First-principles data

| Formula | Space group | Case | Theory | Remark | Result |
|---|---|---|---|---|---|
| Y₂Te₃ (yttrium telluride) | #70 | - | r²SCAN | - | ΔE_f -1.70 eV per atom |
| Ni₂O(PO₄) | #141 | (112) facet | r²SCAN | - | work function φ 7.13 eV |
| Er₆InGa₂ intermetallic | #71 | - | r²SCAN | 4f moments left out | total magnetic moment per atom 0.00 μB per atom |
| Ti₂SnO₆ (titanium tin oxide) | #162 | - | r2SCAN (on a learned potential's structures, which DFT didn't relax again where its forces were small, with any size correction from that potential's own relaxations) | - | V_O hopping barrier E_mig for the easiest percolating pathway 1.25 eV |